With r2SCAN, we obtain for Li3PmBi2 (space group P-3m1) a nearest neighbours (Li–Bi) of 2.80 Å, a nearest neighbours (Li–Li) of 2.91 Å and a nearest neighbours (Pm–Bi) of 3.29 Å. With r2SCAN, we obtain for Zr2Ta4C3P3 (space group C2/c) a states at the Fermi level of 0.23 per eV per atom.